- BaPdCl4 [No. 60], (010) slab, 12.4 Å film: r2SCAN+D3(BJ) valence band maximum below the vacuum level 5.8 eV
- BiSO3F [No. 11], (110) slab, 7.6 Å film: r2SCAN meta-GGA valence band maximum below the vacuum level 6.4 eV
- CuCdAlTe3 [No. 8], (010) slab, 6.5 Å film: r2SCAN meta-GGA valence band maximum below the vacuum level 5.1 eV
- YInI6, free-standing 2D crystal: mTASK valence band maximum below the vacuum level 7.1 eV
- Pb4CdS5 [Immm], (100) surface, 8.2 Å film: HSE06 hybrid DFT (remark: doubtful: the cells may differ in a second way, such as a distortion that only some of them made, so their differences needn't come from the stated change) valence band maximum below the vacuum level 5.1 eV
- Ag2HgGeS2Se2 [No. 42], (110) slab, 8.6 Å film: optPBE-vdW valence band maximum below the vacuum level 5.9 eV
- Hf3Zr2S5Se5 [Cm], sheet, 2 layers: TASK valence band maximum below the vacuum level 6.2 eV
- SrSnS2 [No. 31], (100) slab, 10.4 Å film: MS-B86bl valence band maximum below the vacuum level 3.6 eV
- FrAuI2Cl [No. 139], (100) slab, 8.1 Å film: GGA-PBEsol valence band maximum below the vacuum level 5.9 eV
- Mg2CdZnO4 [No. 156], (11-20) slab, 5.0 Å film: HSEsol valence band maximum below the vacuum level 6.4 eV
- ordered Rb2Se0.5Te0.5 [No. 166], (11-20) slab, 5.8 Å film: r2SCAN meta-GGA valence band maximum below the vacuum level 3.4 eV
- HfNAt [No. 59], free-standing 2D crystal, 1 layer: rev-vdW-DF2 valence band maximum below the vacuum level 5.1 eV
- ordered In0.75Ga0.25As [No. 156], (11-20) slab, 4.2 Å film: HISS+SOC valence band maximum below the vacuum level 6.0 eV
- SnSSe, As substituting for S in a sheet, 1 in 12: HSE06 hybrid DFT valence band maximum below the vacuum level 6.6 eV
- Bi3SbS2Te4 [No. 6], free-standing 2D crystal, 2 layers: TASK (remark: doubtful) valence band maximum below the vacuum level 4.7 eV
- scandium(III) selenide (Sc2Se3) [No. 11], (010) slab, 3.8 Å film: DFT-LDA valence band maximum below the vacuum level 6.3 eV